Simulation summary

Within r2SCAN+D3(BJ), Ba$_{2}$IrGaN (space group P4/mmm) is found to have a density of states within about 0.4 eV of the Fermi level of 0.571 states/eV per atom.
A substitutional aluminum impurity at the nickel site (site 5 of 5) in VNi$_{12}$Sb$_{3}$ (space group P4/mmm) (doped with 8.33% aluminum) was studied in r2SCAN+rVV10, where its density of states within about 0.4 eV of the Fermi level equals 0.725 states/eV per atom.
Ba2AuCu3As4 (space group C222) was studied in GAM, where its density of states within about 0.4 eV of the Fermi level equals 0.366 states/eV per atom.
The neutral nitrogen self-interstitial in Ti$_{8}$N$_{4}$O (space group P$\bar{4}$m2) (26 atoms/cell) was studied in SCAN, where its density of states within about 0.4 eV of the Fermi level equals 0.541 states/eV per atom.
O3-NaTiS$_{2}$ (space group R$\bar{3}$m) was studied in HSE06, where its density of states within about 0.4 eV of the Fermi level equals 0.482 states/eV per atom.
Within LDA+SOC, Pb substituting for Co in C15 TiCo2 (space group Fd-3m) (1 in 16) is found to have a density of states within about 0.4 eV of the Fermi level of 1.552 states/eV per atom, a net spin moment of the cell of 0.019 μB and a largest spin moment on one atom of 0.005 μB.
Within HSE06, a substitutional boron impurity at the carbon site in Zr$_{8}$C$_{3}$N$_{4}$O (space group R$\bar{3}$m) (on 1 of 6 sublattice sites) is found to have a density of states within about 0.4 eV of the Fermi level of 0.217 states/eV per atom.
Within PBEsol, Pd substituting for Ir in Sr2Ca6Ir (space group Fm-3m) (1 in 4) is found to have a density of states within about 0.4 eV of the Fermi level of 0.907 states/eV per atom.
Within BEEF-vdW, Ge substituting for Ga (site 2 of 5) in ZnIn4Ga5 (space group P1) (1 in 15) is found to have a density of states within about 0.4 eV of the Fermi level of 0.391 states/eV per atom.
A substitutional zinc impurity at the aluminum site (site 5 of 5) in CoNiCu$_{3}$Al$_{5}$ (space group P4mm) (on 1 of 20 sublattice sites) was studied in r2SCAN+rVV10, where its density of states within about 0.4 eV of the Fermi level equals 0.213 states/eV per atom, its spin polarisation near the Fermi level equals 7.90 %, its net spin moment of the cell equals 2.442 μB and its largest spin moment on one atom equals 0.832 μB.
A substitutional zinc impurity at the gallium site (9-fold site) in YPd$_{6}$Ga$_{4}$ (space group P$\bar{6}$m2) (on 1 of 12 sublattice sites) was studied in r2SCAN, where its density of states within about 0.4 eV of the Fermi level equals 0.384 states/eV per atom.
Within HSEsol, Pt$_{2}$CuGa (space group I4/mmm) is found to have a density of states within about 0.4 eV of the Fermi level of 0.207 states/eV per atom.
A substitutional carbon impurity at the nitrogen site (site 2 of 8) in Hf$_{3}$Zr$_{4}$TiN$_{8}$ (space group P3m1) (doped with 12.5% carbon) was studied in r2SCAN+SOC, where its density of states within about 0.4 eV of the Fermi level equals 0.248 states/eV per atom.
A neutral vacant tantalum site (next to 5 Si, 6 Ta and 4 V) in Ta$_{5}$V$_{5}$Si$_{6}$ (space group Amm2) (32 atoms/cell) was studied in optB88-vdW, where its density of states within about 0.4 eV of the Fermi level equals 0.676 states/eV per atom.
Within vdW-DF2, ordered Ta$_{0.9375}$Nb$_{0.0625}$ (space group Cmmm) is found to have a density of states within about 0.4 eV of the Fermi level of 1.369 states/eV per atom.
Neutral zirconium on the aluminum site (site 2 of 3) in Zr$_{2}$NiAl$_{8}$ (space group P4/mmm) (44 atoms/cell) was studied in PBEsol, where its density of states within about 0.4 eV of the Fermi level equals 0.386 states/eV per atom.